LDA against the same mixture gives monoclinic RbZrCl5 in C2/m, no. 12 (compare: mixture) an energy above the competing phase assemblage in the local-density approximation of 44 meV/atom. r2SCAN+rVV10, from the Fermi surface gives orthorhombic SrNiGe2 in Cmcm, no. 63 a ⟨ħω_p⟩ of 4.54 eV. r²SCAN predicts that orthorhombic Pt4PbSb3 in Imm2, no. 44 has a cell volume per atom of 21 A^3/atom. r2SCAN+rVV10 predicts that monoclinic TlErP2Se6 in P21, no. 4 (remark: 4f moments left out) has a magnetic moment of 0.0 μB per atom.